DFT results

PtTa2Te2Se4 (C2/m)
functional: hybrid DFT (HSE06)
density of states within about 0.4 eV of the Fermi level: 0.137 states/eV per atom

monoclinic Ge₂Si₃C₂ (Cm, no. 8), neutral carbon vacancy (site 2 of 4), supercell size: 42 atoms
functional: DFT (LDA)
density of states within about 0.4 eV of the Fermi level: 0.160 states/eV per atom

NbCrMo4 (P2/m)
functional: AM05
density of states within about 0.4 eV of the Fermi level: 0.620 states/eV per atom

orthorhombic LaYNiCu (Amm2, no. 38), neutral antisite nickel on the copper sublattice, supercell size: 24 atoms
functional: HISS
density of states within about 0.4 eV of the Fermi level: 0.633 states/eV per atom

ReO3-type TiF₃, zirconium incorporated on the titanium sublattice, substitution level 1/8
functional: TM
density of states within about 0.4 eV of the Fermi level: 0.511 states/eV per atom
spin polarisation near the Fermi level: 98.82 %
net spin moment of the cell: 8 μB
largest spin moment on one atom: 1.064 μB

rhombohedral MgIn₈Bi₆ (R3̄, no. 148), neutral indium self-interstitial, supercell size: 30 atoms
functional: BEEF-vdW
density of states within about 0.4 eV of the Fermi level: 0.456 states/eV per atom

triclinic Sc₆WSi₇ (P1̄, no. 2), short dopant–dopant distance
functional: DFT-PBEsol
remark: doubtful: the average over energy may be far from the value at the Fermi level itself, and can even change the other way
density of states within about 0.4 eV of the Fermi level: 0.485 states/eV per atom

cubic Fe₂AlGe (Pm3̄m, no. 221), neutral antisite aluminum on the germanium sublattice (site 2 of 2), supercell size: 32 atoms
functional: DFT (r2SCAN)
density of states within about 0.4 eV of the Fermi level: 0.616 states/eV per atom
spin polarisation near the Fermi level: -38.37 %
net spin moment of the cell: 3.94 μB
largest spin moment on one atom: 1.034 μB

trigonal Ni₂Au₃CuSn₆ (P3̄m1, no. 164), neutral antisite copper on the gold sublattice (next to 1 Cu, 1 Ni and 6 Sn), supercell size: 36 atoms
functional: MGGAC
density of states within about 0.4 eV of the Fermi level: 0.372 states/eV per atom

tetragonal HfPd₉Bi₂ (P4/mmm, no. 123), neutral nitrogen interstitial defect, supercell size: 24 atoms
functional: DFT (r2SCAN)
density of states within about 0.4 eV of the Fermi level: 0.450 states/eV per atom

cubic Ta₆PtSn (Pm3̄, no. 200), neutral antisite platinum on the tin sublattice, supercell size: 32 atoms
functional: DFT-PBEsol
density of states within about 0.4 eV of the Fermi level: 1.003 states/eV per atom

orthorhombic MgAg₅ (Amm2, no. 38)
functional: DFT (r2SCAN)
density of states within about 0.4 eV of the Fermi level: 0.264 states/eV per atom